First-principles data

[r2SCAN+rVV10] (100)-oriented HfTeSe surface (C2/m), outermost layer Te, subsurface Se: vertical relaxation of surface tellurium (negative towards the centre of the slab) = 0.01 angstrom
[DFT-r2SCAN] CaZn2Al2 (I4/mmm), (001) surface, ending in half a plane of Ca over Zn: vertical relaxation of surface calcium (negative towards the centre of the slab) = -0.34 angstrom
[DFT-r2SCAN] macedonite (PbTiO3), (100)-oriented surface, outermost layer a half-occupied layer of PbO, subsurface TiO2: vertical relaxation of surface lead (negative towards the centre of the slab) = -0.11 angstrom, vertical relaxation of surface oxygen (negative towards the centre of the slab) = -0.15 angstrom
[DFT-r2SCAN] (10-11)-oriented C14 Laves phase TiFe2 surface, outermost layer a half-occupied layer of Fe, subsurface TiFe: vertical relaxation of surface iron (negative towards the centre of the slab) = -0.11 angstrom
[DFT-r2SCAN] (100)-oriented YScPt2Ga4 surface (Amm2), outermost layer a half-occupied layer of YPt, subsurface Ga: vertical relaxation of surface yttrium (negative towards the centre of the slab) = -0.34 angstrom, vertical relaxation of surface platinum (negative towards the centre of the slab) = -0.73 angstrom
[DFT-r2SCAN] (111)-oriented Heusler Co2TaAl surface, outermost layer a half-occupied layer of Al, subsurface Co: vertical relaxation of surface aluminum (negative towards the centre of the slab) = -0.15 angstrom
[r2SCAN+rVV10] IO2F (P212121), (100) surface, ending in F over I and O: vertical relaxation of surface fluorine (negative towards the centre of the slab) = 0.03 angstrom
[r2SCAN+rVV10] (101)-oriented Ba7SnBi2O2 surface (I4/mmm), outermost layer a half-occupied layer of Ba, subsurface BaO: vertical relaxation of surface barium (negative towards the centre of the slab) = -0.24 angstrom
[r2SCAN+rVV10] (100)-oriented K2RuCl6 surface (C2/m), outermost layer Cl, subsurface K: vertical relaxation of surface chlorine (negative towards the centre of the slab) = -0.03 angstrom
[DFT-r2SCAN] (010)-oriented La5O2NS4 surface (C2/m), outermost layer La5O2NS4, subsurface La5O2NS4: vertical relaxation of surface nitrogen (negative towards the centre of the slab) = -0.23 angstrom
[r2SCAN+U] UV3O10 (P-1), (100) surface, ending in 2 O over O: vertical relaxation of surface oxygen (negative towards the centre of the slab) = -0.05 angstrom
[DFT-r2SCAN] (01-12)-oriented shandite Ni3Pb2S2 surface, outermost layer a half-occupied layer of NiPb2, subsurface S: vertical relaxation of surface nickel (negative towards the centre of the slab) = -0.35 angstrom, vertical relaxation of surface lead (negative towards the centre of the slab) = -0.21 angstrom
[DFT-r2SCAN] (110)-oriented Co2MnSn surface (Fm-3m), outermost layer Co2MnSn, subsurface Co2MnSn: vertical relaxation of surface cobalt (negative towards the centre of the slab) = 0.04 angstrom, vertical relaxation of surface manganese (negative towards the centre of the slab) = -0.11 angstrom, vertical relaxation of surface tin (negative towards the centre of the slab) = 0.12 angstrom
[DFT-r2SCAN] (100)-oriented K2MoO3S surface (C2/m), outermost layer K, subsurface O: vertical relaxation of surface potassium (negative towards the centre of the slab) = -0.22 angstrom
[DFT-r2SCAN] reidite (ZrSiO4) (I41/a), (101) surface, ending in O over Si, O, O and ZrO: vertical relaxation of surface oxygen (negative towards the centre of the slab) = 0.01 angstrom
[DFT-r2SCAN] (021)-oriented CrB-type ZrAl surface, outermost layer Al, subsurface Zr: vertical relaxation of surface aluminum (negative towards the centre of the slab) = -0.03 angstrom
[DFT-r2SCAN] (10-11)-oriented YIr3B2 surface (P6/mmm), outermost layer a half-occupied layer of Ir, subsurface B: vertical relaxation of surface iridium (negative towards the centre of the slab) = -0.44 angstrom
[r2SCAN+rVV10] LaYSe3 (Pnma), (101) surface, ending in La (out of LaSe2) over 2 Se (out of LaSe2) and Se: vertical relaxation of surface lanthanum (negative towards the centre of the slab) = -0.49 angstrom
[r2SCAN+rVV10] (001)-oriented AgHg2InSe4 surface (I-42m), outermost layer a half-occupied layer of Hg, subsurface 2 Se: vertical relaxation of surface mercury (negative towards the centre of the slab) = -1.35 angstrom
[DFT-r2SCAN] (010)-oriented VCoB3 surface (Cmcm), outermost layer Co, subsurface B: vertical relaxation of surface cobalt (negative towards the centre of the slab) = -0.08 angstrom
[DFT-r2SCAN] (10-11)-oriented Sr3Mg2Cu2P4 surface (P-3m1), outermost layer Cu, subsurface P, Sr, Mg and P: vertical relaxation of surface copper (negative towards the centre of the slab) = -0.54 angstrom
[DFT-r2SCAN] (110)-oriented Sc3RhC4 surface (C2/m), outermost layer C, subsurface Sc, C and Rh: vertical relaxation of surface carbon (negative towards the centre of the slab) = -0.36 angstrom
[DFT-r2SCAN] NiPd2Zn3 (P4/mmm), (001) surface, ending in half a plane of Zn over Pd, Zn and Ni: vertical relaxation of surface zinc (negative towards the centre of the slab) = -0.27 angstrom
[DFT-r2SCAN] Mo15S19 (P63/m), (10-10) surface, ending in S (out of MoS) over 2 S, 2 Mo (out of 3 Mo), Mo (out of 3 Mo), 2 S, Mo (out of MoS) and 2 S: vertical relaxation of surface sulfur (negative towards the centre of the slab) = -0.02 angstrom